Calculated properties

When an O atom (bonded to 2 In and 2 Zn; 2.58 Å from the defect) at interstitial H (charge -1; as H on metal; nearest metals In at 1.8 Å, In at 2.0 Å, Zn at 2.5 Å, Zn at 2.7 Å and In at 2.9 Å) in amorphous phase of In-Ga-Zn-O with 5:1:3 cation stoichiometry is calculated with HSE06 on r2SCAN geometries (remark: such values missed their lab check; a learned potential made the glass; usually not the lowest form at this charge), the quadrupole coupling C_Q of ¹⁷O is -2.17 MHz. We ran TASK on r2SCAN geometries on 4H-SiC (P63mc) with Tl on 1.56% of the C sites (7.6×10²⁰ cm⁻³) (periodic array of neutral dopants, site beside 4 Si (hexagonal), at the undoped r2SCAN lattice, site symmetry 3m, no spin-orbit coupling) (remark: not checked against measurements; another form is close in energy, and other methods may prefer it) and found that its theoretical mean energy of the second-lowest minority-spin impurity band in the gap (above the valence band edge) is 1.94 eV, its theoretical bottom of the second-lowest minority-spin impurity band in the gap (above the valence band edge) is 1.66 eV, its theoretical top of the second-lowest minority-spin impurity band in the gap (above the valence band edge) is 2.18 eV, its filling of the second-lowest minority-spin impurity band in the gap is 50 %, its share on Tl of the second-lowest minority-spin impurity band in the gap is 33 % and its share on Tl's neighbors of the second-lowest minority-spin impurity band in the gap is 25 %.